Simulation summary

GGA-PBE run on NdHfN2 in R-3m finished: bulk modulus B = 195 GPa